## Au3Cu (space group I4/mmm), -1.2% biaxial strain in the (100) plane
EAM (force field) results
energy relative to the unstrained cell: 0.768 meV/atom
mean in-plane stress, positive in tension: -0.711 GPa

## shirokshinite (KNaMg2Si4O10F2), -4.5% uniaxial strain along [100], other dimensions held
PET-MAD-S 1.6 (machine-learned potential) results
energy relative to the unstrained cell: 17.80 meV/atom
uniaxial stress, positive in tension: -10.41 GPa

## Mg4ZnO5 (space group R-3m), +1.6% biaxial strain in the (0001) plane, other dimensions held
DFT-r2SCAN results
energy relative to the unstrained cell: 6.001 meV/atom
mean in-plane stress, positive in tension: 6.572 GPa

## tetragonal PdO (space group P42/mmc), +3% uniaxial strain along [001]
r2SCAN0 results
energy relative to the unstrained cell: 9.599 meV/atom
uniaxial stress, positive in tension: 7.987 GPa

## Ag2CdSnS4 (space group Pm), +1.5% uniaxial strain along [100]
r2SCAN+rVV10 results
energy relative to the unstrained cell: 0.879 meV/atom
uniaxial stress, positive in tension: 0.779 GPa

## Bi2S2Te (space group C2/m), +1.5% uniaxial strain along [100]
r2SCAN+D3(BJ) results
energy relative to the unstrained cell: 1.175 meV/atom
uniaxial stress, positive in tension: 0.885 GPa

## Zn2Ga3AlO8 (space group R-3m), -1.5% biaxial strain in the (0001) plane
DFT-r2SCAN results
energy relative to the unstrained cell: 6.126 meV/atom
mean in-plane stress, positive in tension: -6.609 GPa

## rhombohedral BTO, +1.5% uniaxial strain along [11-20]
DFT-r2SCAN results
energy relative to the unstrained cell: 1.061 meV/atom
uniaxial stress, positive in tension: 1.693 GPa

## Au3VSe4 (space group P-43m), +1.5% biaxial strain in the (110) plane
DFT-PBEsol results
energy relative to the unstrained cell: 2.083 meV/atom
mean in-plane stress, positive in tension: 0.840 GPa

## MgZn3Se3Te (space group Amm2), -1.5% biaxial strain in the (001) plane
PET-OMAD-S (machine-learned potential) results
energy relative to the unstrained cell: 2.158 meV/atom
mean in-plane stress, positive in tension: -0.948 GPa

## Ag2CdGeTe2Se2 (space group C2), -1.5% biaxial strain in the (100) plane
PET-OMAD-S (machine-learned potential) results
energy relative to the unstrained cell: 1.725 meV/atom
mean in-plane stress, positive in tension: -0.648 GPa

## Zn2HfO4 (space group C2/m), +1% biaxial strain in the (010) plane, other dimensions held
r2SCAN+D3(BJ)-ATM results
energy relative to the unstrained cell: 2.173 meV/atom
mean in-plane stress, positive in tension: 2.779 GPa

## HgZn3Se2Te2 (space group P3m1), -1.5% uniaxial strain along [11-20]
Stillinger-Weber (force field) results
energy relative to the unstrained cell: 1.377 meV/atom
uniaxial stress, positive in tension: -1.135 GPa

## Al2Se5 (space group I4/m), -1% biaxial strain in the (001) plane
r2SCAN+D3(BJ)-ATM results
energy relative to the unstrained cell: 0.808 meV/atom
mean in-plane stress, positive in tension: -0.550 GPa

## Cd3Zn3S2Se4 (space group P3m1), +1.6% uniaxial strain along [1-100]
r2SCAN+D3(BJ)-ATM results
energy relative to the unstrained cell: 1.109 meV/atom
uniaxial stress, positive in tension: 0.922 GPa

## KMgPCl6 (space group P312), +1.2% biaxial strain in the (10-10) plane
DFT (LDA) results
energy relative to the unstrained cell: 0.768 meV/atom
mean in-plane stress, positive in tension: 0.402 GPa

## gallium(III) oxide (space group R3m), -1% biaxial strain in the (0001) plane
BEEF-vdW results
energy relative to the unstrained cell: 3.198 meV/atom
mean in-plane stress, positive in tension: -4.536 GPa

## KAlSiO4 (space group I-4), +3.6% biaxial strain in the (110) plane
DFT-r2SCAN results
energy relative to the unstrained cell: 13.20 meV/atom
mean in-plane stress, positive in tension: 3.688 GPa

## NiSi2P3 (space group Imm2), +3% uniaxial strain along [100], other dimensions held
DFT-PBEsol results
remark: doubtful
energy relative to the unstrained cell: 8.223 meV/atom

## titanium trisulfide (space group Cmcm), +0.75% biaxial strain in the (010) plane
r2SCAN+rVV10 results
energy relative to the unstrained cell: 1.041 meV/atom
mean in-plane stress, positive in tension: 1.163 GPa

## HfTi3Mo2Pt2 (space group I4mm), +2.4% biaxial strain in the (110) plane, other dimensions held
PET-OMat-S (machine-learned potential) results
energy relative to the unstrained cell: 21.04 meV/atom
mean in-plane stress, positive in tension: 8.128 GPa

## aluminum nitride (space group P42/mnm), +1.5% uniaxial strain along [110]
DFT-r2SCAN results
energy relative to the unstrained cell: 2.273 meV/atom
uniaxial stress, positive in tension: 4.730 GPa

## Cd2Hg2ZnSe5 (space group Cm), -0.75% biaxial strain in the (001) plane
Stillinger-Weber (force field) results
energy relative to the unstrained cell: 0.859 meV/atom
mean in-plane stress, positive in tension: -0.696 GPa

## 1T-hafnium diselenide, +1.2% shear strain between [1-100] and [11-20]
DFT (LDA) results
energy relative to the unstrained cell: 0.530 meV/atom
shear stress: 0.596 GPa